Within MS1, Ga<sub>2</sub>CuNiPd<sub>4</sub> [P4/mmm] (remark: doubtful: it includes the strain energy of another functional's geometry) is found to have a ΔH<sub>f</sub> of -0.5 eV/atom.
Pt<sub>2</sub>PdMg<sub>4</sub> [R-3m] was studied in HISS (remark: without LO-TO splitting), where its highest optical phonon frequency at Γ equals 304 cm^-1.
Within DFT-HSE06, AlCd<sub>2</sub>AgS<sub>4</sub> [C2] is found to have a total energy with respect to the I-42m-ordered phase of 9.803 meV/atom.
Al<sub>2</sub>Mn<sub>2</sub>Ba [I4/mmm] was studied in DFT-HSE06, where its ΔH<sub>f</sub> equals 0.0 eV/atom.
PbRhHfLi [F-43m] was studied in DFT-HSE06, where its bulk modulus equals 133 GPa.
TiNbMn4 [P-3m1] was studied in AM05, where its near-Fermi-level density of states (DOS, window half-width ≈ 0.4 eV) equals 1.401 states/eV per atom.
Within r²SCAN50, Pb<sub>4</sub>S<sub>2</sub>SeTe [R3m] is found to have a computed bandgap of 2.7 eV.
Si<sub>2</sub>SSe<sub>3</sub> [C2/m] (C2/m configuration, 50% heteroatomic pairs) was studied in HSE06+D3, where its average volume per atom equals 29 Å^3/atom.
Within DFT-r2SCAN, Co<sub>3</sub>PtGe<sub>2</sub> [P-6m2] is found to have an average volume per atom of 13 Å^3/atom.
C<sub>34</sub>H<sub>44</sub> [P-1] (1.5 GPa) was studied in evGW0@r²SCAN, where its computed bandgap equals 3.3 eV.
ThSeF<sub>2</sub> [Pmmn] (constrained to the ThSF<sub>2</sub> lattice) was studied in DD-r²SCANH, where its computed E<sub>g</sub> (direct) equals 3.928 eV.
Within OFR2, AgNaIn2Se4 [I-42m] is found to have a computed E<sub>g</sub> (direct) of 0.604 eV.
Au2Al3 [P-3m1] was studied in DFT-PBEsol, where its near-Fermi-level density of states (DOS, window half-width ≈ 0.2 eV) equals 0.285 states/eV per atom.
GaMn<sub>2</sub>AgSe<sub>4</sub> [I-42m] (constrained to the AgZn<sub>2</sub>GaSe<sub>4</sub> lattice) was studied in DFT-r2SCAN, where its nearest-neighbor distance averaged over all atoms equals 2.438 angstrom and its Mn-site bond length averaged over the 4 nearest neighbours equals 2.497 angstrom.
Within DFT-HSE06, Mg2GaSbN4 [Pmc21] is found to have an average volume per atom of 13 Å^3/atom.
BiY2FeO6 [R3] was studied in DFT-PBEsol (remark: not the ground state; doubtful: two programs disagree under PBEsol), where its average electron effective mass equals 3.02 mₑ.